rev-vdW-DF2 predicts that an ordered monolayer of the carboxylic acid C13H26O2 (R-COOH → RCOO* + H*, R = dodecyl, H* on a surface anion) on clean anatase TiO₂(101) surface (packing density 3.45 molecules/nm², 2 per supercell) has a number of tail bonds in the gauche conformation of 0 per cell, an avg. no. of bonds to substrate of 1.5 per molecule and a mean bond length between adsorbate O and surface Ti of 2.04 angstrom.

rev-vdW-DF2 gives an ordered monolayer of the phosphonic acid C11H23O3P (R-PO(OH)2 → RPO3H* + ½ H2, R = undec-10-enyl) on Cu(111) (clean surface) (packing density 5.21 molecules/nm², 2 per supercell) a number of tail bonds in the gauche conformation of 0 per cell, an avg. no. of bonds to substrate of 2.5 per molecule and a mean bond length between adsorbate O and surface Cu of 2.08 angstrom.

rev-vdW-DF2 predicts that an ordered monolayer of the thiol C8H18S (R-SH → RS* + ½ H2, R = octyl) on bare W(110) (3.54 molecules per nm², 1 per cell) has a number of tail bonds in the gauche conformation of 0 per cell, an avg. no. of bonds to substrate of 4 per molecule and a mean bond length between adsorbate S and surface W of 2.63 angstrom.

rev-vdW-DF2 predicts that an ordered monolayer of the thiol C18H38S (R-SH → RS* + ½ H2, R = octadecyl) on bare Mo(110) (3.58 molecules per nm², 1 per cell) has a number of tail bonds in the gauche conformation of 0 per cell, an avg. no. of bonds to substrate of 3 per molecule and a mean bond length between adsorbate S and surface Mo of 2.47 angstrom.

rev-vdW-DF2 predicts that an ordered monolayer of the silanetriol C4H12O3Si (O-H* + R-Si(OH)3 → O-Si(OH)2R* + H2O, R = butyl) on α-cristobalite SiO₂(101) (4.9 single silanols/nm²) (packing density 4.9 molecules/nm², 2 per supercell) (remark: the silanes aren't cross-linked) has a number of tail bonds in the gauche conformation of 0 per cell, an avg. no. of bonds to substrate of 1 per molecule and a mean bond length between adsorbate Si and surface O of 1.69 angstrom.

rev-vdW-DF2 gives an ordered monolayer of the phosphonic acid C8H19O3P (R-PO(OH)2 → RPO3H* + ½ H2, R = octyl) on Co(0001) (clean surface) (packing density 4.76 molecules/nm², 1 per supercell) a number of tail bonds in the gauche conformation of 0 per cell, an avg. no. of bonds to substrate of 3 per molecule and a mean bond length between adsorbate O and surface Co of 2.14 angstrom.

rev-vdW-DF2 predicts that an ordered monolayer of the sulfonic acid C4H10O3S (R-SO3H → RSO3* + H*, R = butyl, H* on a surface anion) on clean Cu₂O(111) surface (packing density 4.84 molecules/nm², 3 per supercell) (remark: a non-stoichiometric surface may be more stable; not every molecule is bonded to the surface; protons moved, so the layer isn't quite the equation's product; includes a rearrangement of the surface) has a number of tail bonds in the gauche conformation of 0 per cell, an avg. no. of bonds to substrate of 0.67 per molecule and a mean bond length between adsorbate O and surface Cu of 1.90 angstrom.

rev-vdW-DF2 predicts that an ordered monolayer of the aminosilane C12H29NSi (O-H* + R-SiMe2(NMe2) → O-SiMe2R* + HNMe2, R = octyl) on hydroxyl-terminated α-Al₂O₃(0001) (bridging OH, 15.3 nm⁻²) (packing density 2.04 molecules/nm², 2 per supercell) has a number of tail bonds in the gauche conformation of 0 per cell, an avg. no. of bonds to substrate of 1 per molecule and a mean bond length between adsorbate Si and surface O of 1.69 angstrom.

rev-vdW-DF2 predicts that an ordered monolayer of the thiol C18H38S (R-SH → RS* + ½ H2, R = octadecyl) on bare Rh(111) (4.6 molecules per nm², 2 per cell) has a number of tail bonds in the gauche conformation of 0 per cell, an avg. no. of bonds to substrate of 2.5 per molecule and a mean bond length between adsorbate S and surface Rh of 2.39 angstrom.

rev-vdW-DF2 gives an ordered monolayer of the phosphonic acid C10H6F17O3P (R-PO(OH)2 → RPO3H* + ½ H2, R = 1H,1H,2H,2H-perfluorodecyl) on Au(111) (clean surface) (packing density 2.29 molecules/nm², 1 per supercell) (remark: without the herringbone reconstruction) a number of tail bonds in the gauche conformation of 0 per cell, an avg. no. of bonds to substrate of 2 per molecule and a mean bond length between adsorbate O and surface Au of 2.28 angstrom.

rev-vdW-DF2 predicts that an ordered monolayer of the amine C4H11N (R-NH2 → RNH2*, R = butyl) on bare monoclinic ZrO2(-111) (4.51 molecules per nm², 2 per cell) has a number of tail bonds in the gauche conformation of 0 per cell, an avg. no. of bonds to substrate of 1 per molecule and a mean bond length between adsorbate N and surface Zr of 2.44 angstrom.

rev-vdW-DF2 gives an ordered monolayer of the phosphonic acid C10H6F17O3P (R-PO(OH)2 → RPO3H* + H*, R = 1H,1H,2H,2H-perfluorodecyl, H* on a surface anion) on bare monoclinic HfO2(-111) (2.29 molecules per nm², 1 per cell) (remark: protons moved, so the layer isn't quite the equation's product) a number of tail bonds in the gauche conformation of 0 per cell, an avg. no. of bonds to substrate of 3 per molecule and a mean bond length between adsorbate O and surface Hf of 2.16 angstrom.

rev-vdW-DF2 predicts that an ordered monolayer of the alkyne C14H26 (R-C≡CH → RCC* + ½ H2, R = dodecyl) on Ru(0001) (clean surface) (packing density 4.54 molecules/nm², 2 per supercell) has a number of tail bonds in the gauche conformation of 0 per cell, an avg. no. of bonds to substrate of 6 per molecule and a mean bond length between adsorbate C and surface Ru of 2.19 angstrom.

rev-vdW-DF2 gives an ordered monolayer of the amine C8H19N (R-NH2 → RNH2*, R = octyl) on bare m-WO₃(001) surface (packing density 3.69 molecules/nm², 2 per supercell) a number of tail bonds in the gauche conformation of 0 per cell, an avg. no. of bonds to substrate of 1 per molecule and a mean bond length between adsorbate N and surface W of 2.34 angstrom.

rev-vdW-DF2 predicts that an ordered monolayer of the alkyne C10H18 (R-C≡CH → RCC* + ½ H2, R = octyl) on clean TiN(100) surface (packing density 3.74 molecules/nm², 1 per supercell) has a number of tail bonds in the gauche conformation of 0 per cell, an avg. no. of bonds to substrate of 1 per molecule and a C(molecule)–Ti(surface) bond length of 2.07 angstrom.

rev-vdW-DF2 gives an ordered monolayer of the phosphonic acid C12H27O3P (R-PO(OH)2 → RPO3* + H2, R = dodecyl) on Ta(110) (clean surface) (packing density 5.21 molecules/nm², 2 per supercell) a number of tail bonds in the gauche conformation of 0 per cell, an avg. no. of bonds to substrate of 5.5 per molecule and a mean bond length between adsorbate O and surface Ta of 2.30 angstrom.

rev-vdW-DF2 gives an ordered monolayer of the thiol C12H26S (R-SH → RS* + ½ H2, R = dodecyl) on Pt(111) (clean surface) (packing density 4.28 molecules/nm², 2 per supercell) a number of tail bonds in the gauche conformation of 0 per cell, an avg. no. of bonds to substrate of 2.5 per molecule and a mean bond length between adsorbate S and surface Pt of 2.43 angstrom.

rev-vdW-DF2 predicts that an ordered monolayer of the aminosilane C12H29NSi (O-H* + R-SiMe2(NMe2) → O-SiMe2R* + HNMe2, R = octyl) on β-Si₃N₄(0001) with OH at 6.0 × 10¹⁴ cm⁻² and NH at 6.0 × 10¹⁴ cm⁻² (packing density 2 molecules/nm², 1 per supercell) has a number of tail bonds in the gauche conformation of 0 per cell, an avg. no. of bonds to substrate of 1 per molecule and a Si(molecule)–O(surface) bond length of 1.68 angstrom.

rev-vdW-DF2 predicts that an ordered monolayer of the alkyne C12H5F17 (Si-H* + R-C≡CH → Si-CH=CHR*, R = 1H,1H,2H,2H-perfluorodecyl) on Si(111) with every atop Si site capped by one H atom (packing density 2.61 molecules/nm², 1 per supercell) has a number of tail bonds in the gauche conformation of 0 per cell, an avg. no. of bonds to substrate of 1 per molecule and a C(molecule)–Si(surface) bond length of 1.87 angstrom.

rev-vdW-DF2 predicts that an ordered monolayer of the carboxylic acid C5H10O2 (R-COOH → RCOO* + ½ H2, R = butyl) on bare Ag(111) (4.63 molecules per nm², 1 per cell) has a number of tail bonds in the gauche conformation of 0 per cell, an avg. no. of bonds to substrate of 3 per molecule and a mean bond length between adsorbate O and surface Ag of 2.35 angstrom.

rev-vdW-DF2 gives an ordered monolayer of the thiol C12H26S (R-SH → RS* + H*, R = dodecyl, H* on a surface anion) on clean AlN(10-10) surface (packing density 4.32 molecules/nm², 2 per supercell) a number of tail bonds in the gauche conformation of 0 per cell, an avg. no. of bonds to substrate of 1.5 per molecule and a mean bond length between adsorbate S and surface Al of 2.40 angstrom.

rev-vdW-DF2 gives an ordered monolayer of the thiol C12H26S (R-SH → RS* + H*, R = dodecyl, H* on a surface anion) on bare wurtzite ZnO(10-10) (packing density 2.98 molecules/nm², 1 per supercell) a number of tail bonds in the gauche conformation of 0 per cell, an avg. no. of bonds to substrate of 2 per molecule and a mean bond length between adsorbate S and surface Zn of 2.41 angstrom.